Calculations on an In atom (bonded to 5 O at 2.05 to 2.22 Å) in amorphous In-Ga-Zn oxide (In:Ga:Zn = 10:1:1) (defect-free, quenched sample 5) with LAK on r2SCAN geometries (remark: such values missed their lab check, which had only other elements; a learned potential made the glass) yield a nuclear quadrupole interaction constant C_Q(¹¹⁵In) of 136 MHz.
With HSE06 on r2SCAN geometries, we obtain for an In atom (bonded to 5 O and 1 H; to 5 O without the defect; 2.17 Å from the defect) at interstitial H (charge -1; as H on metal; nearest metals Zn at 1.6 Å, Zn at 1.9 Å, In at 2.2 Å, Zn at 3.0 Å and In at 3.4 Å) in a-InZnO (In:Zn = 1:2) (remark: such values missed their lab check, which had only other elements; a learned potential made the glass; usually not the lowest form at this charge) a nuclear quadrupole interaction constant C_Q(¹¹⁵In) of 152 MHz.
With HSE06 on r2SCAN geometries, we obtain for an In atom (bonded to 5 O; 3.35 Å from the defect) at interstitial H (charge +1; as a hydroxyl; nearest metals Ga at 2.5 Å, In at 2.6 Å, In at 2.6 Å, In at 2.8 Å and Zn at 3.2 Å) in a-In–Ga–Zn–O with cation ratio In:Ga:Zn = 2:3:1 (remark: such values missed their lab check, which had only other elements; a learned potential made the glass; includes a lasting rearrangement of the glass) a nuclear quadrupole interaction constant C_Q(¹¹⁵In) of 271 MHz.
With r²SCAN, we obtain for an In atom (bonded to 5 O and 1 H; to 5 O without the defect; 2.31 Å from the defect) at an O vacancy holding two H (charge 0; as two H on metals; the missing O was bonded to 4 In; nearest metals In at 1.9 Å, In at 2.1 Å, In at 2.4 Å, In at 2.6 Å and In at 3.4 Å) in amorphous In-Zn oxide (In:Zn = 2:1) (remark: such values missed their lab check, which had only other elements; a learned potential made the glass; the sign means little, as η is near 1) a nuclear quadrupole interaction constant C_Q(¹¹⁵In) of 116 MHz and an electric field gradient asymmetry parameter of 0.93.
With LAK on r2SCAN geometries, we obtain for an In atom (bonded to 5 O; 3.93 Å from the defect) at interstitial H (charge -1; as a hydroxyl; nearest metals Zn at 2.6 Å, In at 2.6 Å, In at 2.9 Å, In at 2.9 Å and In at 3.0 Å) in a-In–Ga–Zn–O with cation ratio In:Ga:Zn = 2:1:2 (remark: such values missed their lab check, which had only other elements; a learned potential made the glass; it may ionize in a larger cell; metals trap two of the electrons, and in HSE06 such forms are almost never as stable as charge +1) a nuclear quadrupole interaction constant C_Q(¹¹⁵In) of 191 MHz.
With HSE06 on r2SCAN geometries, we obtain for an In atom (bonded to 6 O; 3.78 Å from the defect) at interstitial H (charge -1; as H on metal; nearest metals Zn at 1.7 Å, Ga at 1.9 Å, Zn at 2.4 Å, Ga at 2.5 Å and In at 3.4 Å) in a-In–Ga–Zn–O with cation ratio In:Ga:Zn = 1:2:1 (remark: such values missed their lab check, which had only other elements; a learned potential made the glass; usually not the lowest form at this charge; the sign means little, as η is near 1) a nuclear quadrupole interaction constant C_Q(¹¹⁵In) of 203 MHz.
Calculations on an In atom (bonded to 5 O at 2.02 to 2.27 Å) in a-InGaO (In:Ga = 3:1) (defect-free, melt-quenched sample 5) with r2SCAN with semicore states (remark: such values missed their lab check, which had only other elements; a learned potential made the glass) yield a nuclear quadrupole interaction constant C_Q(¹¹⁵In) of -159 MHz.
With LAK on r2SCAN geometries, we obtain for an In atom (bonded to 5 O; 2.65 Å from the defect) at an O vacancy with one H 2.8 Å away (charge -1; as H on metal; the missing O was bonded to 2 Ga and 2 Zn; the metals nearest to the vacant site are Ga at 1.5 Å, Ga at 1.6 Å, Zn at 2.5 Å, Zn at 2.8 Å and Ga at 3.6 Å) in low-density amorphous structure of InGaZnO4 at 5.24 grams per cubic centimetre (remark: such values missed their lab check, which had only other elements; a learned potential made the glass; metals trap two of the electrons, and in HSE06 such forms are almost never as stable as charge +1) a nuclear quadrupole interaction constant C_Q(¹¹⁵In) of 216 MHz.
With HSE06 on r2SCAN geometries, we obtain for an In atom (bonded to 5 O; to 4 O without the defect; 3.11 Å from the defect) at an O vacancy (charge +2; the missing O was bonded to 3 In and 1 Zn; nearest metals Zn at 2.1 Å, In at 2.4 Å, In at 2.5 Å, In at 2.6 Å and In at 3.1 Å) in a-InZnO (In:Zn = 5:1) (remark: such values missed their lab check, which had only other elements; a learned potential made the glass) a nuclear quadrupole interaction constant C_Q(¹¹⁵In) of 269 MHz.
With r2SCAN with semicore states, we obtain for an In atom (bonded to 5 O at 2.07 to 2.30 Å) in amorphous In-Ga oxide (In:Ga = 1:5) (defect-free, quenched sample 3) (remark: such values missed their lab check, which had only other elements; a learned potential made the glass) a nuclear quadrupole interaction constant C_Q(¹¹⁵In) of 99 MHz.
Calculations on an In atom (bonded to 6 O at 2.05 to 2.40 Å) in a-In–Ga–Zn–O with cation ratio In:Ga:Zn = 3:2:1 (defect-free, melt-quenched sample 4) with r2SCAN with semicore states (remark: such values missed their lab check, which had only other elements; a learned potential made the glass) yield a nuclear quadrupole interaction constant C_Q(¹¹⁵In) of -248 MHz.
Calculations on an In atom (bonded to 5 O at 2.12 to 2.18 Å) in a-InZnO (In:Zn = 1:5) (defect-free, melt-quenched sample 3) with r2SCAN with semicore states (remark: such values missed their lab check, which had only other elements; a learned potential made the glass; the sign means little, as η is near 1) yield a nuclear quadrupole interaction constant C_Q(¹¹⁵In) of 167 MHz.
With r2SCAN with semicore states, we obtain for an In atom (bonded to 6 O at 2.13 to 2.46 Å) in amorphous In-Ga oxide (In:Ga = 2:1) (defect-free, quenched sample 7) (remark: such values missed their lab check, which had only other elements; a learned potential made the glass) a nuclear quadrupole interaction constant C_Q(¹¹⁵In) of 186 MHz.
Calculations on an In atom (bonded to 5 O at 2.12 to 2.20 Å) in amorphous In-Ga-Zn oxide (In:Ga:Zn = 2:1:1) (defect-free, quenched sample 8) with LAK on r2SCAN geometries (remark: such values missed their lab check, which had only other elements; a learned potential made the glass) yield a nuclear quadrupole interaction constant C_Q(¹¹⁵In) of -81 MHz.
Calculations on an In atom (neighbours O at 2.08, 2.21, 2.24 and 2.27 Å; H at 1.79 Å; nearest metal In at 3.31 Å; 1.79 Å from the defect) at an O vacancy holding one H (charge +1; as H on metal; the missing O was bonded to 3 In and 1 Zn; nearest metals In at 2.0 Å, Zn at 2.3 Å, In at 2.4 Å, In at 2.5 Å and Zn at 2.8 Å) in amorphous In-Ga-Zn oxide (In:Ga:Zn = 2:1:3) with LAK on r2SCAN geometries (remark: such values missed their lab check, which had only other elements; a learned potential made the glass) yield a nuclear quadrupole interaction constant C_Q(¹¹⁵In) of -414 MHz and an electric field gradient asymmetry parameter of 0.26.
Calculations on an In atom (with a share of the trapped electrons; neighbours O at 2.11, 2.12, 2.17 and 2.17 Å; nearest metal In at 2.94 Å; 1.87 Å from the defect) at an O vacancy (charge 0; the missing O was bonded to 2 In and 1 Ga; nearest metals In at 1.3 Å, In at 1.9 Å, Ga at 2.6 Å, Zn at 3.1 Å and In at 3.9 Å) in a-In–Ga–Zn–O with cation ratio In:Ga:Zn = 4:1:1 with LAK on r2SCAN geometries (remark: such values missed their lab check, which had only other elements; a learned potential made the glass) yield a nuclear quadrupole interaction constant C_Q(¹¹⁵In) of 152 MHz and an electric field gradient asymmetry parameter of 0.65.